| Formula | Space group | Method | Formation energy from the elements [eV atom⁻¹] |
|---|---|---|---|
| KBeGaBr4 | P21/m | r2SCAN+rVV10 | -1.2 |
| orthorhombic RhPd₃Ge₂ | Pmc2₁, no. 26 | r2SCAN | -0.5 |
| orthorhombic Ta₃NiRu₂ | Cmmm, no. 65 | r2SCAN | -0.3 |
| orthorhombic FeNiPd₁₄ | Amm2, no. 38 | r2SCAN | 0.0 |
| tetragonal Ta₃Fe₂Ru | P4/mmm, no. 123 | r2SCAN | -0.2 |
| orthorhombic CoPdPt₁₄ | Amm2, no. 38 | r2SCAN | 0.0 |
| monoclinic Ho₄B₆O₁₅ | C2/c, no. 15 | r2SCAN | -3.2 |
| orthorhombic Sr₂Au₂Al | Fdd2, no. 43 | r2SCAN | -0.7 |
| monoclinic C₁₄H₁₈BrF₂NO₃ | P2₁, no. 4 | r2SCAN+rVV10 | -0.3 |
| LiMgPdSn-type VFeCoSi | - | r2SCAN | -0.4 |
| orthorhombic Ca₂YIn₂ | Pnma, no. 62 | r2SCAN | -0.5 |
| monoclinic CrFe₂Rh₂ | C2/c, no. 15 | r2SCAN | -0.1 |
| triclinic C₁₀H₁₄Cu₂N₄O₈ | P-1, no. 2 | r2SCAN+rVV10 | -0.5 |
| triclinic CuSe₂Br₆ | P-1, no. 2 | r2SCAN+rVV10 | -0.2 |
| monoclinic Cs₃YTh₂Te₆ | C2/m, no. 12 | r2SCAN+rVV10 | -1.5 |
| tetragonal Sc₅Co₂Bi | I4/mcm, no. 140 | r2SCAN | -0.3 |